Simulation summary

| Compound | System | Functional | Remark | Fermi level, counted upwards from the conduction band minimum, at which the ion takes two electrons and parts into a neutral O vacancy and a distant ion (charge +1) [eV] |
|---|---|---|---|---|
| O-site F dopant in low-density a-InGaZnO₄ (5.53 g/cc) | O site, original bond lengths Zn–O 2.07 Å, In–O 2.09 Å, In–O 2.15 Å, Zn–O 2.17 Å | HSE06 (relaxed in HSE06) | a learned potential made the glass; not checked against measurements; one site in one model | 0.07 |